crystal	symmetry	theory	result
Ag1 Pt3 Zn2	P4/mmm	r²SCAN	B<sub>0</sub> 185 GPa
LiTiF5	Immm	HSE	calculated energy gap 6.11 eV